DFT results

Ta2WCN2 in P3m1 / SevenNet-l3i5 (machine-learned potential) / formation enthalpy -0.6 eV/atom
rock-salt MgTe / r2SCAN meta-GGA / modulus of rigidity (Hill average) 34.21 GPa / isotropic Young's modulus in the Voigt–Reuss–Hill (VRH) scheme 83.73 GPa / elastic stiffness coefficient c11 95.62 GPa / elastic stiffness coefficient c12 27.94 GPa / elastic stiffness coefficient c44 34.46 GPa